Crystal, Space group, Functional, Result
O6 Sr2 Ti1 W1, P-1, r2SCAN+U, C11 301 GPa; C12 98.9 GPa; C13 135 GPa; C22 295 GPa; C23 139 GPa; C33 301 GPa
Mo1 Ti1 V2, P4/mmm, r²SCAN, g(EF) 1.08 per eV per atom
Ag1 Ir1 Mg4, C2/m, r²SCAN, width of the hyperbolic region 0.00 eV; mean imaginary part of the interband dielectric function from 800 to 2500 nm 30
Al1 F6 Na1 Ni1, P4_2nm, HSE, calculated Eg^dir 6.54 eV
Ca1 Cu2 O7 Sr2 Tl1, P4/mmm, r²SCAN, calculated band gap 0.00 eV
P2 Pd1 Rb4 Se8, P-1, r2SCAN+rVV10, me* at 8° from the (100) plane normal 0.75 m0; electron effective mass in a direction tilted 10 degrees from the c axis 2.9 m0; electron effective mass at 7° from the normal to the ac plane 7.0 m0
2H-vanadium disulfide, -, r2SCAN+rVV10, principal EFG component Vzz at the V site -5.98 ×10²¹ V/m²; η of the EFG at V 0.00; V quadrupolar coupling constant CQ (absolute value) 7.51 MHz; V NQR frequency ν_NQR (highest line) 1.61 MHz; principal EFG component Vzz at the S site -5.23 ×10²¹ V/m²; η of the EFG at S 0.00
MnIrP, Pnma, r²SCAN, product of resistivity and electron mean free path along the least favourable axis 25.3 ×10⁻¹⁶ Ω m²; spin polarization P of the electric current 40 %
C4H12BrP, P6_3mc, r2SCAN+rVV10, average net Bader charge per C atom -0.80 e; average net Bader charge per H atom 0.09 e; average net Bader charge per P atom 2.88 e; average net Bader charge per Br atom -0.79 e
BaCu2RhF8, C2/m, r²SCAN, mean atomic volume 14.4 Å3/atom
Pd1 Pt6 U1, P4/mmm, r²SCAN, principal EFG component Vzz at the Pd site -2.13 ×10²¹ V/m²; η of the EFG at Pd 0.24; Pd quadrupolar coupling constant CQ (absolute value) 33.9 MHz; Pd NQR frequency ν_NQR (highest line) 10.1 MHz
Bi1 Ca3 Cl3 O3, Pnma, r2SCAN shifted to the HSE06 gap, direct absorption onset at α = 1 μm⁻¹ 5.36 eV; calculated onset–gap separation (E_onset − E_gap) 0.02 eV; direct absorption onset at α = 10 μm⁻¹ 5.40 eV; direct-transition absorption coefficient α(589 nm) 0.00 per μm; ideal solar conversion efficiency of a 0.5 micron thick PV cell without phonon-assisted absorption 0.0 %